Computed values

formula, system, theory, result
the third intermediate in the aqueous cleavage of the Ta-O bond of TaO(OH)2-OTaO(OH)2 (a cluster model of Ta2O5) by oxalic acid, "3 further explicit waters, etchant at 1 mol/L, a path on which the metal first binds the new group; at this point: with the bond whole and a new group other than water on the metal", B3LYP-D4/C-PCM, internuclear distance of the scissile Ta–O bond to the leaving group 2.113 Å
transition state for hydrolysis of the Ta-O bond of the TaO(OH)2-OTaO(OH)2 cluster model of Ta2O5 in water, "4 further explicit waters, in pure water, hydrolysis; at this point: Ta-O breaks", B3LYP-D4/C-PCM, internuclear distance of the scissile Ta–O bond to the leaving group 2.930 Å; imaginary frequency magnitude 65 cm-1